{"compound": "polar o-Hf₀.₂₅Zr₀.₇₅O₂ with 6.25% of the cations replaced by Ca and 3.12% of the O sites left vacant as compensation", "system": "relaxed lattice parameters and positions (zero stress), one Zr₂₃Hf₇Ca₂O₆₂ SQS, no configurational averaging", "method": "r2SCAN+rVV10", "mean Bader net atomic charge on calcium [e]": 1.58, "mean Bader net atomic charge on zirconium [e]": 2.68, "mean Bader net atomic charge on hafnium [e]": 2.72, "mean Bader net atomic charge on oxygen [e]": -1.35}